TASK gives Cr3W3Os2S8 (P1, triclinic) a density of states within about 0.4 eV of the Fermi energy of 0.398 states/eV per atom.
PBEsol gives a neutral Ni antisite on the Ag site (site 7 of 8) in NiAg8In5 (Pm, monoclinic) (28 atoms/cell) a density of states within about 0.4 eV of the Fermi energy of 0.380 states/eV per atom.
vdW-DF-cx predicts that a neutral Y interstitial in Y4InS2 (P21/m) (28-atom cell) has a density of states within about 0.4 eV of the Fermi energy of 0.659 states/eV per atom.
LDA predicts that Mo6C2AsP (Amm2, orthorhombic) has a density of states within about 0.4 eV of the Fermi energy of 0.708 states/eV per atom.